Calculated properties

Formula	System	Theory	Remark	¹⁷O C_Q [MHz]
InGaZnO4 (amorphous)	O atom (bonded to 1 In and 2 Ga at 1.83 to 2.26 Å), quenched structure 1, no defects	LAK on r2SCAN geometries	such values missed their lab check; a learned potential made the glass	4.84